First-principles data

We ran DFT (r2SCAN) on C2Hf2Zr [R-3m, #166] and found that its spectral reflectance R(λ) at 450 nm is 43 %, its spectral reflectance R(λ) at 550 nm is 44 %, its spectral reflectance R(λ) at 633 nm is 43 % and its spectral reflectance R(λ) at 650 nm is 42 %.
When BaCa2Ga [P4/mmm, #123] is calculated with DFT (r2SCAN), the formation enthalpy is -0.22 eV per atom.
We ran r2SCAN+rVV10 on C12H10CdN2O8 [P2/c, #13] and found that its hole effective mass along the b axis is 3.7 m0 and its mh* along c is 4.8 m0.
We ran r2SCAN+rVV10 shifted to the HSE06 gap on FrCl3 [Pnma] and found that its refractive index for 589 nm light polarised parallel to the a-axis is 2.11, its index of refraction along b at a wavelength of 589 nm is 1.61 and its nc(589 nm) is 2.16.
We ran r2SCAN+rVV10 shifted to the HSE06 gap on CrF6 [R-3, #148] and found that its long-wavelength index of refraction is 2.08, its ion-clamped dielectric constant is 4.31, its refractive index at 589 nm is 2.24, its birefringence in the long-wavelength limit is 0.007, its birefringence Δn at 589 nm is 0.010 and its constringence is 8.2.
When Cu4In2La3 [C2/m, #12] is calculated with DFT (r2SCAN) (remark: metallic, and in good metals electrons carry most of the heat), the Pugh's ratio B/G is 3.09, the P-wave velocity VP is 3.60 km/s, the speed of sound (transverse waves) is 1.71 km/s, the Debye sound velocity vD is 1.93 km/s, the Debye temperature θD is 202 K and the κph,min is 0.48 W/mK.
We ran hybrid DFT (HSE06) on SrThBr6 [Pmma] and found that its calculated bandgap energy is 3.81 eV.
We ran r2SCAN+U on Mn2VF8 [I-42m] and found that its unsigned quadrupole coupling constant (QCC) of V is 20.8 MHz and its max. NQR freq. (V) is 4.46 MHz.
We ran DFT (r2SCAN) on In2Ni3Ti2 [R-3m, #166] and found that its titanium 3d occupation number per atom is 2.9, its band center ε_3d − EF of occupied Ti states is -2.43 eV, its nickel 3d occupation number per atom is 8.8, its band center ε_3d − EF of occupied Ni states is -2.73 eV, its indium 5s occupation number per atom is 1.1 and its band center ε_5s − EF of occupied In states is -6.62 eV.
When AcO6Ra2Ta [C2/m, #12] is calculated with DFT (r2SCAN), the formation enthalpy is -3.27 eV per atom.
When AuSZr3 [Cmcm, #63] is calculated with DFT (r2SCAN), the elastic stiffness C11 is 172 GPa, the elastic stiffness C12 is 126 GPa, the elastic stiffness C13 is 106 GPa, the elastic stiffness C22 is 159 GPa, the elastic stiffness C23 is 90.3 GPa and the elastic stiffness C33 is 242 GPa.
We ran r2SCAN shifted to the HSE06 gap on KCu4(AsO4)3 [C2/c] and found that its long-wavelength index of refraction is 1.87, its ion-clamped dielectric constant is 3.51, its refractive index at 589 nm is 1.92, its birefringence in the long-wavelength limit is 0.208, its birefringence Δn at 589 nm is 0.246 and its constringence is 23.
We ran DFT (r2SCAN) on MgPt9Zr2 [P4/mmm, #123] and found that its interband contribution to ε2 at 0.5 eV is 29, its interband contribution to ε2 at 0.75 eV is 20, its interband contribution to ε2 at 1 eV is 19, its interband contribution to ε2 at 1.25 eV is 22, its interband contribution to ε2 at 1.5 eV is 25 and its interband contribution to ε2 at 2 eV is 39.
When PSbSc4Se2 [P2/m, #10] is calculated with DFT (r2SCAN), the interband contribution to ε2 at 0.5 eV is 6.7, the interband contribution to ε2 at 0.75 eV is 3.1, the interband contribution to ε2 at 1 eV is 11, the interband contribution to ε2 at 1.25 eV is 7.4, the interband contribution to ε2 at 1.5 eV is 7.6 and the interband contribution to ε2 at 2 eV is 8.1.
When Cr3PdPt12 [P4/mmm, #123] is calculated with DFT (r2SCAN), the PDOS(EF) of chromium 3d orbitals per eV per atom of Cr is 1.36, the PDOS(EF) of palladium 4d orbitals per eV per atom of Pd is 0.92 and the PDOS(EF) of platinum 5d orbitals per eV per atom of Pt is 1.17.
When Al2BaTe4 [I422, #97] is calculated with r2SCAN+rVV10, the valence-band separation Ev1 − Ev2 is 0.00 eV.